First-principles data

Zn2TiON2 (P21) was studied in r2SCAN meta-GGA, where its average volume per atom equals 12.0 Å3/atom.